Calculated properties

the aqueous conversion of [Ce(HO2)(OH)(H2O)5]⁺ (distorted dodecahedral, doublet, ligand bound by 1 O and 1 OH, protonated at coordinated O) to [Ce(HO2)(OH)(H2O)4]⁺ (pentagonal bipyramidal, doublet, ligand bound by 1 O and 1 OH, protonated at coordinated O) (balanced by liquid water; ligand, in any protonation state: peroxide) was studied in LC-ωPBE-D3(BJ)/SMD//B3LYP-D4 with no outer waters (remark: not checked against measurements), where its ΔG° at 25 °C equals -14.1 kJ mol⁻¹. Within PBE0-D3(BJ)/SMD//B3LYP-D4 with no outer waters, the aqueous conversion of [Fe(NH2OH)(H2O)5]³⁺ (octahedral, sextet, ligand bound by 1 O on N, protonated at amine N) to [Fe(NH2OH)(H2O)6]³⁺ (capped octahedral, sextet, ligand bound by 1 O on N, protonated at amine N) (balanced by liquid water; ligand, in any protonation state: hydroxylamine) (remark: not checked against measurements) is found to have a ΔG° at 25 °C of 47.9 kJ mol⁻¹. the aqueous conversion of [Ce(C2H5NO2)(OH)(H2O)5]³⁺ (distorted dodecahedral, singlet, ligand bound by 2 carboxyl O, protonated at amine N) to [Ce(C2H5NO2)(OH)(H2O)6]³⁺ (dodecahedral, singlet, ligand bound by 1 carboxyl O, protonated at amine N) (balanced by liquid water; ligand, in any protonation state: glycinate) was studied in r2SCAN-D4/SMD//B3LYP-D4 with no outer waters (remark: not checked against measurements), where its ΔG° at 25 °C equals 8.3 kJ mol⁻¹. the aqueous conversion of [As(C2H4NO2)(OH)2] (seesaw, singlet, ligand bound by 1 amine N and 1 carboxyl O) to [AsO(C2H4NO2)] (trigonal pyramidal, singlet, ligand bound by 1 amine N and 1 carboxyl O) (balanced by liquid water; ligand, in any protonation state: glycinate) was studied in PBE0-D3(BJ)/SMD//B3LYP-D4 with no outer waters (remark: not checked against measurements), where its ΔG° at 25 °C equals 9.8 kJ mol⁻¹. Within ωB97M-V/SMD//B3LYP-D4 with 12 explicit outer waters and a learned potential's vibrations, the aqueous conversion of [Cu(C4H4NO2)(H2O)4]⁺ (square pyramidal, doublet, ligand bound by 1 amide N) to [Cu(C4H4NO2)(H2O)5]⁺ (octahedral, doublet, ligand bound by 1 amide N) (balanced by liquid water; ligand, in any protonation state: succinimidate) (remark: not checked against measurements; unsure by about 10 kJ/mol) is found to have a ΔG° at 25 °C of 4.0 kJ mol⁻¹. Within PBE0-D3(BJ)/SMD//B3LYP-D4 with no outer waters, the aqueous conversion of [Mn(NH3)3(OH)(H2O)]⁺ (trigonal bipyramidal, sextet) to [Mn(NH3)3(OH)]⁺ (tetrahedral, sextet) (any H2O consumed or released counted as liquid water) (remark: not checked against measurements) is found to have a ΔG° at 25 °C of -4.9 kJ mol⁻¹. Within r2SCAN-D4/SMD//B3LYP-D4 with no outer waters, the aqueous conversion of [Ce(C2H4NO2)2(H2O)5]⁺ (tricapped trigonal prismatic, doublet, ligand bound by 2 amine N and 2 carboxyl O) to [Ce(C2H4NO2)2(H2O)4]⁺ (square antiprismatic, doublet, ligand bound by 2 amine N and 2 carboxyl O) (balanced by liquid water; ligand, in any protonation state: glycinate) (remark: not checked against measurements; Ce's f orbital was held fixed, which can move it by several kJ/mol) is found to have a ΔG° at 25 °C of -6.1 kJ mol⁻¹. the aqueous conversion of [Fe(H2NSO3)(H2O)5]²⁺ (octahedral, sextet, ligand bound by 1 sulfuryl O) to [Fe(H3NSO3)(OH)(H2O)4]²⁺ (octahedral, sextet, ligand bound by 1 sulfuryl O, protonated at amide N) (balanced by liquid water; ligand, in any protonation state: sulfamate) was studied in ωB97M-V/SMD//B3LYP-D4 with 12 explicit outer waters and a learned potential's vibrations (remark: not checked against measurements; unsure by about 10 kJ/mol), where its ΔG° at 25 °C equals 33.0 kJ mol⁻¹. the aqueous conversion of [Hg(NO3)(H2O)5]⁺ (octahedral, singlet, ligand bound by 1 O) to [Hg(NO3)(H2O)4]⁺ (octahedral, singlet, ligand bound by 2 O) (balanced by liquid water; ligand, in any protonation state: nitrate) was studied in PBE0-D3(BJ)/SMD//B3LYP-D4 with no outer waters (remark: not checked against measurements), where its ΔG° at 25 °C equals -7.8 kJ mol⁻¹. the aqueous conversion of [SnF2(H2O)4]²⁺ (octahedral, singlet) to [SnF2(H2O)5]²⁺ (pentagonal bipyramidal, singlet) (any H2O consumed or released counted as liquid water) was studied in r2SCAN-D4/SMD//B3LYP-D4 with no outer waters (remark: not checked against measurements), where its ΔG° at 25 °C equals 6.6 kJ mol⁻¹. Within PBE0-D3(BJ)/SMD//B3LYP-D4 with no outer waters, the aqueous conversion of [Mn(HO2)2(H2O)4] (octahedral, sextet, ligand bound by 2 O, protonated at O ×2) to [Mn(HO2)2(H2O)3] (trigonal bipyramidal, sextet, ligand bound by 2 O, protonated at O ×2) (balanced by liquid water; ligand, in any protonation state: peroxide) (remark: not checked against measurements) is found to have a ΔG° at 25 °C of -5.8 kJ mol⁻¹. Within LC-ωPBE-D3(BJ)/SMD//B3LYP-D4 with no outer waters, the aqueous conversion of [YF2(H2O)6]⁺ (dodecahedral, singlet) to [YF2(H2O)7]⁺ (capped square antiprismatic, singlet) (any H2O consumed or released counted as liquid water) (remark: not checked against measurements) is found to have a ΔG° at 25 °C of 26.9 kJ mol⁻¹.